Simulation summary

- SiHN(C(CH₃)(NCH(CH₃)₂))(CH(CH₃)₂) adsorbed on the Si termination of CoSi₂(111): rev-vdW-DF2 minimum adsorbate–surface N–Si distance 1.93 angstrom, minimum adsorbate–surface Si–Co distance 2.21 angstrom, shortest Si(adsorbate)–Si(surface) bond length 2.31 angstrom, largest C-C bond length inside the adsorbate 1.53 angstrom, length of the longest C-N bond within the adsorbed species 1.50 angstrom, intra-adsorbate N–Si bond length 1.84 angstrom
- SiH₃(NiPr₂) on dehydrated amorphous SiO₂ with strained, exposed Si and 1.4 free OH/nm², molecular adsorption, coverage 0.69 nm⁻²: r²SCAN+rVV10 (remark: one small patch, and a learned potential made the glass; the surface is metastable, as it has a lower form; at best metastable, as a reacted form is lower in r2SCAN+rVV10) shortest N-Si bond length between adsorbate and surface 1.98 angstrom, largest change in Si-N bond length on adsorption 0.130 angstrom, largest change in C-N bond length on adsorption 0.092 angstrom, largest change in Si-H bond length on adsorption -0.015 angstrom
- SiI3N(C(CH3)(NCH3))(CH3) adsorbed on Si-terminated MnP-type RhSi(011) (axes b < a < c): rev-vdW-DF2 (remark: a lower, chelated state may have been missed) minimum adsorbate–surface N–Si distance 1.92 angstrom, minimum adsorbate–surface I–Rh distance 2.82 angstrom, length of the longest C-N bond within the adsorbed species 1.48 angstrom, C–C bond length in the adsorbate 1.50 angstrom, intra-adsorbate N–Si bond length 1.83 angstrom, length of the longest Si-I bond within the adsorbed species 2.62 angstrom
- NH₂ on clean Si₀.₅Ge₀.₅(100)-p(2×2) with buckled dimers, molecular adsorption, coverage 0.82 nm⁻²: r²SCAN+rVV10 (remark: one random arrangement of the alloy) shortest N-Si bond length between adsorbate and surface 1.72 angstrom, largest change in N-H bond length on adsorption -0.017 angstrom